DFT results

| Formula | System | Theory | Remark | Result |
|---|---|---|---|---|
| amorphous SiO2 with 4.1 OH per nm² | reaction O-H* + HfI4 → O-HfI3* + HI at a full inhibitor layer of butylphosphonic acid (bound by BuPO3H2 + OH* → PC4H10O3* + H2O; 3.4 per nm²), less one molecule per cell,, 1.45 nm² cell | optB88-vdW//r2SCAN+rVV10 | not checked against measurements; an unconfirmed saddle; one patch of a glass that a learned potential made; the slab has a lower form | energy of the transition state with respect to the separated reactants -0.83 eV; barrier height measured from the adsorbed state 1.48 eV; inhibitor-induced shift in transition-state energy (inhibited minus uninhibited surface, each at its best site) 0.04 eV |
| bare Ru(0001) | reaction AlMe3 → C3H8Al* + H* (by C-H scission; AlMe3 = trimethylaluminium) at a full inhibitor layer of butanethiol (bound by BuSH → C4H9S* + ½ H2; 5.7 per nm²), less one molecule per cell,, 1.57 nm² cell | optB88-vdW//r2SCAN+rVV10 | not checked against measurements; from a constrained structure, not a true saddle; the top may be a constrained point on the way into the layer | energy of the transition state with respect to the separated reactants -0.17 eV; inhibitor-induced shift in transition-state energy (inhibited minus uninhibited surface, each at its best site) 0.93 eV |
| non-crystalline Al₂O₃ with 7.2 surface OH groups per square nanometer | reaction [C5HF6O2]* + Mo(CO)6 → [C5HF6O2]Mo(CO)5* + CO at a full inhibitor layer of hexafluoroacetylacetone (enol) (bound by Hhfac + OH* → C5HO2F6* + H2O; 2.7 per nm²), 1.11 nm² cell | r2SCAN+rVV10 | not checked against measurements; from a constrained structure, not a true saddle; one patch of a glass that a learned potential made; the slab has a lower form | energy of the transition state with respect to the separated reactants 1.39 eV; barrier height measured from the adsorbed state 1.94 eV |
| a-Si₃N₄ with 4.3 NH₂/nm² and 4.3 NH/nm² | reaction [C2H3O2]* + Hf(MeCp)2Me2 → Me* + [C2H3O2]Hf(MeCp)2Me (Hf(MeCp)2Me2 = dimethylbis(methylcyclopentadienyl)hafnium) at a full inhibitor layer of acetic acid (bound by AcOH + NH2* → C2H3O2* + NH3; 4.3 per nm²), 1.16 nm² cell | r2SCAN+rVV10 | not checked against measurements; an unconfirmed saddle; its edge-sharing tetrahedra may be unusually reactive; one patch of a glass that a learned potential made; the slab has a lower form | energy of the transition state with respect to the separated reactants 1.54 eV; barrier height measured from the adsorbed state 2.47 eV |
| bare W(110) | reaction Hf(NMe2)4 → Hf(NMe2)3* + NMe2* (Hf(NMe2)4 = tetrakis(dimethylamido)hafnium) at a full inhibitor layer of butanethiol (bound by BuSH → C4H9* + S* + ½ H2; 2.7 per nm²), 1.48 nm² cell | optB88-vdW//r2SCAN+rVV10 | not checked against measurements; the inhibitors move aside, over an unknown barrier | energy of the transition state with respect to the separated reactants 0.31 eV; barrier height measured from the adsorbed state 1.41 eV; inhibitor-induced shift in transition-state energy (inhibited minus uninhibited surface, each at its best site) 3.28 eV; ΔE, separated reactants → adsorbed products -0.95 eV |
| amorphous HfO2 with 6.7 OH per nm² | reaction Hf(NMe2)4 → HfC8H24N4(H)* (in which the surface's O-H bond parts, with what it took from the surface in brackets; Hf(NMe2)4 = tetrakis(dimethylamido)hafnium) at a full inhibitor layer of hexamethyldisilazane (bound by SiMe3(NHSiMe3) + H* → SiC3H9* + SiC3H11N; 2.5 per nm²), less one molecule per cell,, 1.19 nm² cell | optB88-vdW//r2SCAN+rVV10 | not checked against measurements; one patch of a glass that a learned potential made | energy of the transition state with respect to the separated reactants -1.13 eV; barrier height measured from the adsorbed state 0.20 eV; inhibitor-induced shift in transition-state energy (inhibited minus uninhibited surface, each at its best site) 1.15 eV |